| Formula | Space group | Method | Result |
|---|---|---|---|
| orthorhombic VRb2Cl5 | Fmm2 | r2SCAN+U+rVV10 | maximum integrated spin magnetization within an atomic sphere 1.67 Bohr magnetons |
| monoclinic Pu2FrF8 | C2/m | r2SCAN+U | dNN(Pu–F) 2.29 angstrom; dNN(Fr–F) 3.06 angstrom |
| orthorhombic Ga3YSr | Cmcm | DFT (r2SCAN) | spectral position of the reflectivity minimum 420 nm; reflectivity at the dip wavelength 39 % |
| tetragonal AlPdBaSi2 | I-4m2 | DFT (r2SCAN) | heat of formation -0.55 eV/atom |
| orthorhombic Bi4O4Se3 | Amm2 | hybrid DFT (HSE06) | calculated smallest direct band-gap energy Eg,dir 1.59 eV; calculated band gap with SOC 0.69 eV; calculated lowest direct bandgap including spin-orbit interaction 0.82 eV |
| Ca3Ag2Zn2Sb4 | P-3m1 | hybrid DFT (HSE06) | calculated energy band gap 0.00 eV |
| orthorhombic TiHfCuS4 | Imma | DFT (r2SCAN) | Cu 3d partial density of states at the Fermi level per eV per Cu atom 0.062; Hf 5d partial density of states at the Fermi level per eV per Hf atom 0.31; Ti 3d partial density of states at the Fermi level per eV per Ti atom 1.50; S 3p partial density of states at the Fermi level per eV per S atom 0.073 |
| cubic Cr4MnCdS8 | F-43m | DFT (r2SCAN) | VB effective density of states at room temperature 3.5e+19 cm^-3; E(VB) − E(VB−1) in the spin channel of the valence-band maximum 0.00 eV; absolute VBM↑–VBM↓ separation 0.35 eV |
| orthorhombic Al3FeY | Pnma | DFT (r2SCAN) | dNN(Fe–Al) 2.41 angstrom; dNN(Y–Fe) 3.00 angstrom |
| monoclinic Co4LuBaO7 | Cc | r2SCAN+U | conduction-band effective mass 35.00 m_0 |
| ZrV2B2 | I4/mmm | DFT (r2SCAN) | real part of the relative permittivity at 633 nm 6.7; ε″(633 nm) 21 |
| tetragonal Rh4LaGe6 | I-42m | DFT (r2SCAN) | volume-normalized absorption cross section of a small nanosphere in water (400–700 nm) 9.9 μm²/μm³; volume-normalized absorption cross section of a small nanosphere in water (700–1350 nm) 3.9 μm²/μm³ |